the aqueous cleavage of the Si-O bond of Si(OSiH3)2(OH)-OSiH3 (a cluster model of SiO2) by H3PO4, 3 further explicit waters, etchant at 1 mol/L, associative path; ωB97M-V/C-PCM//B3LYP-D4 (remark: this method missed its lab check); Gibbs free energy of the reactant complex relative to the separated reactants at 25 °C 25.7 kJ mol⁻¹; G_rel of the intermediate (adduct, 25 °C, separated reactants as reference) 73.9 kJ mol⁻¹; G_rel(TS2) at 25 °C (Si–O bond rupture, isolated reactants = 0) 75.4 kJ mol⁻¹; product-complex free energy at 25 °C, referenced to the free reactants 33.4 kJ mol⁻¹
amorphous Si3N4 with 4.3 NH2 and 4.3 NH per nm², bis(ethylcyclopentadienyl)ruthenium adsorbed on a full inhibitor layer of 1,2,4-triazole (bound by triazole + NH2* → C2H2N3* + NH3; 3.4 per nm²), 1.16 nm² cell; rev-vdW-DF2//r2SCAN+rVV10 (remark: not checked against measurements; one patch of a glass that a learned potential made; the slab has a lower form); ΔE_ads for the molecularly adsorbed state (negative = stable) -0.80 eV